First-principles data

HSE06 on r²SCAN geometries predicts that an In atom (bonded to 6 O; 3.73 Å from the defect) at an O vacancy holding one H (charge +1; as H on metal; the missing O was bonded to 4 In; nearest metals In at 2.0 Å, In at 2.3 Å, In at 2.4 Å, In at 2.5 Å and In at 3.3 Å) in amorphous In-Ga mixed oxide with a molar In-to-Ga ratio of 2:1 (remark: such values missed their lab check, which had only other elements; a learned potential made the glass; includes a lasting rearrangement of the glass) has a C_Q(¹¹⁵In) of 143 MHz.
r²SCAN predicts that an In atom (bonded to 5 O; to 6 O without the defect; 2.23 Å from the defect) at an O vacancy (charge 0; the missing O was bonded to 4 In; nearest metals In at 1.7 Å, In at 2.2 Å, In at 2.4 Å, In at 2.8 Å and In at 3.3 Å) in amorphous In-Ga mixed oxide with a molar In-to-Ga ratio of 3:1 (remark: such values missed their lab check, which had only other elements; a learned potential made the glass; it may ionize in a larger cell) has a C_Q(¹¹⁵In) of 182 MHz and a quadrupolar asymmetry parameter η$_{Q}$ of 0.66.
HSE06 on r²SCAN geometries predicts that an In atom (bonded to 6 O; 2.68 Å from the defect) at interstitial H (charge +1; as a hydroxyl; nearest metals In at 2.7 Å, In at 2.7 Å, In at 2.7 Å, In at 3.2 Å and In at 3.8 Å) in amorphous In2O3 (remark: such values missed their lab check, which had only other elements; a learned potential made the glass; the structure isn't a minimum in HSE06) has a C_Q(¹¹⁵In) of 256 MHz.
LAK on r²SCAN geometries predicts that an In atom (bonded to 5 O; 3.90 Å from the defect) at an O vacancy (charge +2; the missing O was bonded to 3 In; nearest metals In at 2.2 Å, In at 2.4 Å, In at 2.7 Å, Zn at 2.9 Å and In at 3.4 Å) in amorphous In-Zn mixed oxide with a molar In-to-Zn ratio of 5:1 (remark: such values missed their lab check, which had only other elements; a learned potential made the glass) has a C_Q(¹¹⁵In) of 206 MHz.